{"formula": "GaN", "case": "Fe–Sc defect pair (Fe_Ga–Sc_Ga), charge 0, spin 5/2, about C1 symmetry, nucleus: Ga with 4 N at 1.94 to 1.96 Å, 3.2 Å from the atom with the most spin", "xc": "DFT-HSE06", "remark": "the isotropic part lacks core polarization", "Fermi contact term for ⁶⁹Ga [MHz]": 6.95, "⁶⁹Ga anisotropic hyperfine parameter b (A∥ = a + 2b) [MHz]": 1.14}
{"formula": "monoclinic Ga2O3", "case": "Mo dopant on a Ga site (Mo_Ga), charge +2, spin 1/2, on the Ga site with 6 O at a mean 2.00 Å, about Cs symmetry, nucleus: Ga with 4 O at 1.81 to 1.89 Å, 3.37 Å from the atom with the most spin, mean of 2 alike", "xc": "r2SCAN on HSE06 geometries", "remark": "the isotropic part lacks core polarization; in a test radical the isotropic part was over 25% off the all-electron value", "Fermi contact term for ⁶⁹Ga [MHz]": 85.9, "⁶⁹Ga anisotropic hyperfine parameter b (A∥ = a + 2b) [MHz]": 3.98}
{"formula": "zinc-blende GaAs", "sg": "F-43m", "case": "N on As's site next to Si on Ga's site, charge 0, spin 1/2, about Cs symmetry, nucleus: Ga with 1 N at 2.16 Å and 3 As at 2.50 to 2.51 Å, 3.34 Å from the atom with the most spin, mean of 2 alike", "xc": "r2SCAN on HSE06 geometries", "remark": "this charge is never the stable one; probably depends on the cell's size; the isotropic part lacks core polarization; in a test radical the isotropic part was over 25% off the all-electron value", "Fermi contact term for ⁶⁹Ga [MHz]": 579, "⁶⁹Ga anisotropic hyperfine parameter b (A∥ = a + 2b) [MHz]": 6.50}